compound & case & theory & remark & result \\
\hline
clean (010)-oriented NiSi surface (Pnma convention, b shorter than a and c) & surface Ni atom (bonded to 5 Si, and to Ta of the adsorbate; 0.2 Å below the adsorbate-free surface's top heavy atom) beside reacted TaCl5 (split into Cl3Ta (on Ni and Si) and 2 × Cl (on Si)), coverage 0.89 × 10¹⁴ cm⁻² & RPBE ΔSCF on r2SCAN+rVV10 geometries & its lab check passed, but had no case like this; the thin slab distorts; the surface is metastable, as it has a lower form; its calibration, in a metal, may not carry over; other products may be lower & E$_{B}$(Ni 2p3/2) (E$_{F}$ = 0, calibrated to one experimental line) 853.53 eV \\
adsorbate-free Ni (111) facet & surface Ni atom (bonded to 12 Ni; 2.0 Å below the surface's top heavy atom; one of 16 alike) & PBEsol ΔSCF on r2SCAN+rVV10 geometries & its calibration, in a metal, may not carry over; about the mean of a spin-split line & E$_{B}$(Ni 2p3/2) (E$_{F}$ = 0, calibrated to one experimental line) 852.06 eV \\
clean NiAl(110) & surface Ni atom (bonded to H, 6 Al and 4 Ni, and to Si of the adsorbate; 0.1 Å above the adsorbate-free surface's top heavy atom; one of 2 alike) beside intact adsorbed SiH3Cl, coverage 1.08 × 10¹⁴ cm⁻² & r2SCAN ΔSCF on r2SCAN+rVV10 geometries & its lab check passed, but had no case like this; partly dissociated, with a bond stretched by over 18%; at best metastable, as a reacted form is lower & E$_{B}$(Ni 2p3/2) (E$_{F}$ = 0, calibrated to one experimental line) 853.41 eV; binding energy offset of the nickel 2p3/2 photoemission peak from the substrate's own peak 0.54 eV; Ni 2p3/2 XPS shift due to initial-state effects, measured from the substrate's own peak 0.57 eV; final-state contribution to the Ni 2p3/2 core-level shift relative to the substrate peak -0.03 eV \\
gaseous tetrakis(trifluorophosphine)nickel (Ni(PF3)4) & Ni atom (bonded to 4 P), isolated-molecule calculation & PBEsol ΔSCF on r2SCAN+rVV10 geometries & its lab check passed, but lacked some of these elements; its calibration, in a metal, may not carry over; less sure for a transition metal in a compound & binding energy E$_{b}$ of the nickel 2p3/2 level with respect to the vacuum level on a scale anchored to one measured peak 861.83 eV \\